wurtzite GaN [P63mc], P on N's site next to interstitial H, charge 0, spin 1/2, about Cs symmetry, nucleus: Ga with 3 N at 1.93 Å and 1 P at 2.22 Å, 2.51 Å from the atom with the most spin, mean of 2 alike
functional: HSE06
remark: this charge is never the stable one; the isotropic part lacks core polarization
isotropic ⁶⁹Ga hyperfine coupling a: 111 MHz
axial ⁶⁹Ga hyperfine coupling b (A∥ = a + 2b): 7.47 MHz

beta-Ga2O3, point defect Co_{Ga}, charge +1, spin 1/2, on the Ga site with 6 O at a mean 2.00 Å, about Cs symmetry, nucleus: Ga with 4 O at 1.82 to 1.90 Å, 3.3 Å from the atom with the most spin
functional: DD-PBE0 on HSE06 geometries
remark: the isotropic part lacks core polarization
isotropic ⁶⁹Ga hyperfine coupling a: 13.0 MHz
axial ⁶⁹Ga hyperfine coupling b (A∥ = a + 2b): 1.75 MHz

indium gallium zinc oxide InGaZnO4 [P2/m], Ga_{Zn}–O_{i} complex, Ga and Zn ordered in rows, charge 0, spin 1/2, about C1 symmetry, nucleus: Ga with 5 O at 1.88 to 1.92 Å, part of the defect, 1.88 Å from the atom with the most spin
functional: r²SCAN on HSE06 geometries
remark: this charge is never the stable one; the isotropic part lacks core polarization; in a test radical the isotropic part was over 25% off the all-electron value
isotropic ⁶⁹Ga hyperfine coupling a: -94.5 MHz
axial ⁶⁹Ga hyperfine coupling b (A∥ = a + 2b): 2.06 MHz